Computed values

Compound; Method; E_form (5 nm NP, MLFF-only slab relaxation) [eV atom⁻¹]
M'-type gadolinium tantalate; r2SCAN, with faces that PET-OMat relaxed and DFT didn't; -3.427